First-principles data

crystal, theory, remark, shortest distance to an Nb atom at the most stable adsorption site [Å], "adatom z coordinate at its ground-state site, with the clean surface's topmost atom at z = 0 [Å]", Bader charge in the ground-state adsorption site [e], "absolute value of the Hirshfeld-projected spin moment on the adatom, most stable site [μ_B]"
individual cobalt adatom on a two-monolayer pseudomorphic niobium film on Ta(110), r²SCAN+rVV10, functionals disagree on its spin; the added element's arrangement is assumed, 2.47, 1.75, -0.52, 1.80